Simulation summary

When the reaction SiH4(g) + Cl* → H* + SiH3Cl(g) (exchange with a surface group; the two bonds swap partners) at a surface Si atom that is rebonded to a step on chlorine-covered silicon (001)-2×1 surface containing rebonded SB steps (4.73 nm² cell) is calculated with HSE06-D3(BJ)//r²SCAN+rVV10 (remark: not checked against measurements), the activation energy from the adsorbed state is 1.64 eV, the ETS − E(separated reactants) is 1.31 eV, the reverse activation energy from the adsorbed products is 1.46 eV and the overall barrier height, largest energy difference between any state and a later, higher one, counting desorption is 1.64 eV. When the reaction O-SiH2(NEt2)* + H2O → O-SiH2(OH)* + HNEt2 (co-reactant's ligand exchange; following O-H* + SiH2(NEt2)2 → O-SiH2(NEt2)* + HNEt2; the grafted Si is bonded to one O of the surface) on low-cristobalite SiO2(101) with 4.9 single silanol groups per square nanometre (1.63 nm² cell) is calculated with RPBE//r²SCAN+rVV10 (remark: r2SCAN+rVV10 missed its lab check on barriers; the saddle covers only part of the step), the activation energy from the adsorbed state is 0.75 eV, the ETS − E(separated reactants) is 0.42 eV, the reverse activation energy from the adsorbed products is 1.28 eV and the overall barrier height, largest energy difference between any state and a later, higher one, counting desorption is 0.75 eV.